formula  symmetry  theory  remark  formation energy [eV per atom]  lab value
Mg2Ir4InGe3  P-4m2  r²SCAN+SOC  doubtful: it includes the strain energy of another functional's geometry  -0.30  -
Cr2Pt3Cu  P4/mmm  DFT (PBEsol)  -  -0.19  -
Cu₂AgCo₂  R3̄m  SevenNet-0 (machine-learned potential)  -  0.26  -
YCu7O12  Im-3  DFT (PBEsol)  -  -0.94  -
Co₂NbZr₂  Immm  PET-OMat-S (machine-learned potential)  -  -0.25  -
PdMn  P4/mmm  DFT (PBEsol)  doubtful: the run may have ended in a false, metastable or unconverged electronic or spin state  -0.18  -
GaAlZnSe₂Te₂  C2  DFT-LDA  doubtful: it includes the strain energy of another functional's geometry  -0.52  -
Co₄Cu₃Si  I4/mmm  r²SCAN-L  doubtful: it relaxed to a cell whose proportions differ from the given one's by over 8%  0.07  -
PdZrGe  P6₃mc  DFT (PBEsol)  -  -0.89  -
AlAu₇  P1̄  HSE06 hybrid DFT  doubtful: it includes the strain energy of another functional's geometry  -0.12  -
NbTaCN  R3̄m  TPSS  doubtful: it includes the strain energy of another functional's geometry  -0.89  -
SrHOCl  P3m1  r2SCAN meta-GGA  -  -2.32  -
hafnium germanate  I4₁/amd  r2SCAN meta-GGA  -  -2.81  -
LuGaAl2O6  P4/mmm  SevenNet-l3i5 (machine-learned potential)  -  -2.35  -
Ni2GaSnAl  P21/m  optB88-vdW  doubtful: it includes the strain energy of another functional's geometry  -0.34  -
PtMg₂Ca  Cmcm  vdW-DF2  -  -0.79  -
WRb₂Br₆  Fm3̄m  r2SCAN meta-GGA  -  -1.31  formation enthalpy -1106 kJ/mol (single crystal, 298 K)
BaSrO4  C2/m  SevenNet-0 (machine-learned potential)  -  -1.89  -
ordered Zr₀.₅Ti₀.₅FeIrAl  P4̄m2  r2SCAN meta-GGA  -  -0.73  -
Sn₃Ba₄O₁₀  I4/mmm  SOGGA11  doubtful: it includes the strain energy of another functional's geometry  -1.88  -
Rh₃CaGe₂  P6/mmm  MS1  -  -0.80  -
NiCo₃Ta₂Si₄  C222  SevenNet-l3i5 (machine-learned potential)  -  -0.53  -
BiSn₂Cu₆Sb  P6̄m2  r2SCAN meta-GGA  -  0.23  -
ordered Sn₀.₈Ge₀.₂S₀.₈Se₁.₂  P3m1  r²SCAN+D3(BJ)  -  -0.41  -
ordered ZrCo₂Mg₀.₅Zn₀.₅  Amm2  DFT (PBEsol)  -  -0.20  -
Y3Pt2AuIn3  P-62m  HSE06 hybrid DFT  -  -1.07  -
RuCo₃Ni₂Si₄  C2/m  SevenNet-0 (machine-learned potential)  -  -0.45  -
ordered In₀.₈Al₀.₂P₀.₄Sb₀.₆  C2  r2SCAN meta-GGA  -  -0.30  -
Zn₃Sn₂CaO₆  P4mm  PBEsol+D3(BJ)  doubtful: it includes the strain energy of another functional's geometry  -1.43  -
PbAg₂BeTe₄  Ama2  DFT (PBEsol)  -  -0.05  -
TiAlAgO₄  I4̄  r2SCAN meta-GGA  -  -2.55  -
LiCo3C  Pm-3m  SevenNet-l3i5 (machine-learned potential)  -  -0.06  -